crystal	system	theory	remark	result
non-crystalline In-Zn oxide of metal composition In:Zn = 1:2	Zn atom (bonded to 4 O; 3.30 Å from the defect) at an O vacancy holding one H (charge +1; as H on metal; the missing O was bonded to 3 In and 2 Zn; nearest metals Zn at 1.9 Å, In at 2.1 Å, In at 2.5 Å, In at 2.7 Å and Zn at 2.7 Å)	LAK on r2SCAN geometries	such values missed their lab check; a learned potential made the glass	quadrupole coupling C_Q of ⁶⁷Zn -9.0 MHz
non-crystalline In-Zn oxide of metal composition In:Zn = 1:5	Zn atom (bonded to 4 O; 3.82 Å from the defect) at an O vacancy (charge +2; the missing O was bonded to 2 In and 2 Zn; nearest metals In at 2.4 Å, In at 2.5 Å, Zn at 2.6 Å, Zn at 2.6 Å and Zn at 3.4 Å)	r2SCAN	such values missed their lab check; a learned potential made the glass	quadrupole coupling C_Q of ⁶⁷Zn 12.0 MHz; field-gradient asymmetry η 0.28
non-crystalline Ga-Zn oxide of metal composition Ga:Zn = 2:1	Zn atom (bonded to 4 O; 3.42 Å from the defect) at an O vacancy (charge +2; the missing O was bonded to 3 Ga; nearest metals Ga at 2.7 Å, Ga at 2.7 Å, Ga at 3.3 Å, Zn at 3.3 Å and Ga at 3.3 Å)	r2SCAN	such values missed their lab check; a learned potential made the glass	quadrupole coupling C_Q of ⁶⁷Zn 17.4 MHz; field-gradient asymmetry η 0.62
non-crystalline Ga-Zn oxide of metal composition Ga:Zn = 1:2	Zn atom (bonded to 4 O; 3.28 Å from the defect) at an O vacancy holding two H (charge +2; as one H on metal and a hydroxyl; the missing O was bonded to 1 Ga and 3 Zn; nearest metals Ga at 1.7 Å, Zn at 2.3 Å, Zn at 2.8 Å, Zn at 3.0 Å and Zn at 3.4 Å)	r2SCAN	such values missed their lab check; a learned potential made the glass	quadrupole coupling C_Q of ⁶⁷Zn 20.5 MHz; field-gradient asymmetry η 0.61
amorphous In-Ga-Zn oxide (In:Ga:Zn = 1:3:6)	Zn atom (bonded to 4 O at 1.92 to 2.08 Å), defect-free, quenched sample 6	HSE06 on r2SCAN geometries	such values missed their lab check; a learned potential made the glass	quadrupole coupling C_Q of ⁶⁷Zn -25.5 MHz
amorphous In-Ga-Zn oxide (In:Ga:Zn = 1:1:4)	Zn atom (bonded to 4 O; to 5 O without the defect; 2.48 Å from the defect) at an O vacancy (charge +2; the missing O was bonded to 1 Ga and 3 Zn; nearest metals Ga at 1.8 Å, Zn at 2.0 Å, Zn at 2.3 Å, Zn at 2.5 Å and Ga at 2.9 Å)	r2SCAN	such values missed their lab check; a learned potential made the glass; the sign means little, as η is near 1	quadrupole coupling C_Q of ⁶⁷Zn -22.7 MHz; field-gradient asymmetry η 1
amorphous Ga-Zn oxide (Ga:Zn = 1:1)	Zn atom (bonded to 4 O at 1.96 to 2.05 Å), defect-free, quenched sample 5	r2SCAN	such values missed their lab check; a learned potential made the glass	quadrupole coupling C_Q of ⁶⁷Zn -12.9 MHz; field-gradient asymmetry η 0.39
non-crystalline Ga-Zn oxide of metal composition Ga:Zn = 1:5	Zn atom (bonded to 5 O; 3.54 Å from the defect) at interstitial H (charge +1; as a hydroxyl; nearest metals Zn at 2.4 Å, Zn at 2.5 Å, Zn at 2.5 Å, Zn at 2.6 Å and Zn at 2.8 Å)	r2SCAN	such values missed their lab check; a learned potential made the glass; includes a lasting rearrangement of the glass; the sign means little, as η is near 1	quadrupole coupling C_Q of ⁶⁷Zn 14.5 MHz; field-gradient asymmetry η 0.99
a-In–Ga–Zn–O with cation ratio In:Ga:Zn = 2:1:3	Zn atom (bonded to 4 O; 3.90 Å from the defect) at two interstitial H from a split H2 (charge 0; as one H on metal and a hydroxyl; the metals nearest to either H are Zn at 1.7 Å, Zn at 1.8 Å, Zn at 2.2 Å, In at 2.6 Å and In at 2.8 Å)	HSE06 on r2SCAN geometries	such values missed their lab check; a learned potential made the glass	quadrupole coupling C_Q of ⁶⁷Zn 24.6 MHz
a-In–Ga–Zn–O with cation ratio In:Ga:Zn = 3:1:1	Zn atom (bonded to 4 O; 2.66 Å from the defect) at an O vacancy (charge +2; the missing O was bonded to 3 In and 1 Zn; nearest metals In at 2.5 Å, In at 2.6 Å, Zn at 2.7 Å, In at 2.9 Å and In at 3.4 Å)	LAK on r2SCAN geometries	such values missed their lab check; a learned potential made the glass	quadrupole coupling C_Q of ⁶⁷Zn -39.1 MHz
a-In–Ga–Zn–O with cation ratio In:Ga:Zn = 5:1:6	Zn atom (neighbours O at 1.93, 1.93 and 1.95 Å; H at 1.68 Å; nearest metal In at 3.15 Å; 1.68 Å from the defect) at interstitial H (charge -1; as H on metal; nearest metals Zn at 1.7 Å, In at 1.9 Å, Zn at 2.2 Å, Zn at 3.3 Å and In at 3.5 Å)	r2SCAN	such values missed their lab check; a learned potential made the glass; usually not the lowest form at this charge; the sign means little, as η is near 1	quadrupole coupling C_Q of ⁶⁷Zn -13.1 MHz; field-gradient asymmetry η 1
non-crystalline In-Zn oxide of metal composition In:Zn = 1:3	Zn atom (bonded to 3 O; to 4 O without the defect; 1.79 Å from the defect) at an O vacancy (charge 0; the missing O was bonded to 2 In and 2 Zn; nearest metals Zn at 1.8 Å, In at 2.2 Å, In at 2.2 Å, Zn at 2.4 Å and Zn at 3.1 Å)	HSE06 on r2SCAN geometries	such values missed their lab check; a learned potential made the glass; it may ionize in a larger cell	quadrupole coupling C_Q of ⁶⁷Zn -13.5 MHz